When PdP2 in No. 15 is calculated with derived from r2SCAN and from the RPA on formation and cohesion (on r2SCAN's orbitals), the disagreement between the RPA's formation energy and the functional's is 0.04 eV per atom.
When Mn2Ti3O8 in No. 12 is calculated with HSE06 hybrid DFT, the Young's modulus in HSE06 is 104 GPa, the shear modulus in HSE06 is 38 GPa and the bulk modulus is 157.5 GPa.
When LiPbCl3 in No. 63 (light: lamp, lifetime: 1, gap: HSE06, bands: semilocal) is calculated with AMSET (on r2SCAN's bands), the mobility of electrons in the cell is 4.1 cm²/(V s) and the mobility of holes in the cell is 1.1 cm²/(V s).
When Ti4Ta2C5 in No. 5 (spin-unpolarized) is calculated with r2SCAN meta-GGA, the shear modulus is 172 GPa and the Young's modulus is 416 GPa.
We ran linear response in PBEsol on L11 NiCu and found that its electron-phonon coupling λ is 0.11.
When Bi4V2O11 in No. 14 is calculated with r2SCAN+U, the shear modulus is 36 GPa and the Young's modulus is 88 GPa.
When Ni3(PO4)(P2O7) in No. 14 is calculated with r2SCAN+U, the magnetic moment is 0.0 μB per atom.
When NH4FePO4·H2O in Pc is calculated with r2SCAN+U+rVV10, the formation energy is -1.4 eV per atom.
When Cs2TeO4 in No. 62 is calculated with r2SCAN meta-GGA, the computed band gap is 3.8 eV.
We ran r2SCAN meta-GGA on SrRh6As4 in No. 187 and found that its shear modulus is 66 GPa and its Young's modulus is 177 GPa.
We ran r2SCAN meta-GGA on Mg2RuO4 in No. 91 and found that its largest atomic moment is 1.22 μB, its magnetisation is 0.00 T and its lead of parallel spins over the best other order is -3 meV per magnetic atom.
We ran r2SCAN meta-GGA on the (010) surface of YReFe11 in Imm2 and found that its surface energy is 2.4 J/m².
We ran r2SCAN+rVV10 on AgBiBr4 in No. 10 and found that its shear modulus is 7 GPa and its Young's modulus is 19 GPa.
When AlPSe2S2 in No. 5 is calculated with HSE06 hybrid DFT, the magnetic moment is 0.0 μB per atom.
We ran r2SCAN meta-GGA on a (113)-oriented surface of BaRh5P3 in No. 63 and found that its surface energy is 1.3 J/m².
When Sr2TiRuO6 in P4/mmm is calculated with r2SCAN meta-GGA, the volume is 12 Å³ per atom.